crystal & system & functional & remark & Δ$_r$H(298 K) [kJ mol⁻¹] \\
\hline
gas-phase protolysis Ir(acac)(cod) + HCl → Ir(cod)Cl + Hacac & Hacac: acetylacetone (enol), acac: acetylacetonate, cod: 1,5-cyclooctadiene & PW6B95-D3(BJ)//ωB97X-D3(BJ) & the same calculation in ωB97M-V missed its lab check on transition metals' reaction enthalpies & 59.7 \\